DFT results

With PET-OMAD-S+D3(BJ) (machine-learned potential), we obtain for GaAl4As5 (I-4) (remark: without LO-TO splitting) a maximum zone-center phonon frequency (no LO-TO splitting) of 362 1/cm.
With r2SCANh, we obtain for Th2CeO6 (Immm) (+1.6% uniaxial strain parallel to [001]) a calculated E_gap of 2.99 eV.
With SevenNet-l3i5 (machine-learned potential), we obtain for SrMg4Zr (P-6m2) (remark: without LO-TO splitting) a maximum zone-center phonon frequency (no LO-TO splitting) of 317 1/cm.
Calculations on InAlMgO4 (R3m) with DFT (PBE) yield a lattice parameter along the a axis of 3.316 Å, a lattice constant c of 25.41 Å, a mass density of 4.738 g/cm3, an average nearest-neighbour interatomic distance of 1.961 Å, a minimum first-shell coordination distance d_min of In of 2.201 Å and a d_max from In to its first coordination shell of 2.218 Å.
Calculations on NbSbBr (P3m1) with DFT (PBEsol) yield an electronic density of states near the Fermi level (within about 0.2 eV) of 0.653 states/eV per atom and a mean Fermi speed of 3.701 10⁵ m/s.
With DFT (PBEsol), we obtain for SrPbTi2O6 (P4/mmm) (on the lattice of SrPbSn2O6) (remark: doubtful) an electron band mass of 0.68 m₀.
With LAK, we obtain for tetratantalum hafnium pentacarbide (Immm) (-1% uniaxial strain parallel to [001]) an electronic density of states near the Fermi level (within about 0.2 eV) of 0.241 states/eV per atom.
Calculations on MnNi2 (I4/mmm) with rev-vdW-DF2 (remark: not the ground state) yield an electronic density of states near the Fermi level (within about 0.2 eV) of 1.573 states/eV per atom and a spin polarization near E_F of 15.63 %.
Calculations on AgCuCl2 (R-3m) (at 4 GPa) with DFT (PBEsol) (remark: doubtful: the gap is so narrow that the bands may be crossed or inverted) yield a calculated minimum vertical band gap of 0.263 eV.
Calculations on SnHfO3 (R-3) (-4.5% biaxial strain in the (0001) plane, other dimensions held) with rev-vdW-DF2 yield an average nearest-neighbour interatomic distance of 2.067 Å, a minimum first-shell coordination distance d_min of O of 2.050 Å and a d_max from O to its first coordination shell of 2.134 Å.
With r2SCAN meta-GGA, we obtain for CSi7 (Pm) an average C-site bond length (4 nearest neighbors) of 2.021 Å.
Calculations on Pd2Co3 (R-3m) ((001) in-plane biaxial strain of +0.8%) with DFT-LDA yield a net magnetic moment μ of 1.17 μ_B/atom.